Calculated properties

| crystal | symmetry | case | method | remark | result |
|---|---|---|---|---|---|
| wurtzite GaN | - | fluorine interstitial, charge 0, spin 1/2, about Cs symmetry, nucleus: Ga with 4 N at 1.93 to 1.95 Å, 4.1 Å from the atom with the most spin, mean of 2 alike | r2SCAN on HSE06 geometries | this charge is never the stable one; the sign means little, as η is near 1 | ⁶⁹Ga nuclear quadrupole coupling eQV_zz/h -1.38 MHz |
| monoclinic Ga$_{2}$O$_{3}$ | - | gallium-site nickel, charge -1, spin 1, on the Ga site with 6 O at a mean 2.00 Å, about Cs symmetry, nucleus: Ga with 6 O at 1.95 to 2.09 Å, 3.06 Å from the atom with the most spin, mean of 2 alike | r2SCAN on HSE06 geometries | - | ⁶⁹Ga nuclear quadrupole coupling eQV_zz/h 12.0 MHz; site spin magnetisation (Voronoi-cell integration) -0.001 electrons |
| InGaZnO$_{4}$ | P2/m, monoclinic | gallium-site platinum, Ga and Zn ordered in rows, charge 0, spin 1/2, about Cs symmetry, nucleus: Ga with 5 O at 1.91 to 2.02 Å, 3.14 Å from the atom with the most spin | DD-PBE0 on HSE06 geometries | - | ⁶⁹Ga nuclear quadrupole coupling eQV_zz/h 15.5 MHz; site spin magnetisation (Voronoi-cell integration) -0.002 electrons |